Calculated properties

compound & space group & case & theory & shortest distance from Zr to the nearest Zr [Å] & shortest distance from Zr to the nearest W [Å] & shortest distance from W to the nearest W [Å] \\
\hline
W & Im-3m & randomly placed Zr atoms on W sites, 3.0 per 100 lattice sites & GGA-PBEsol & 2.77 & 2.73 & 2.64 \\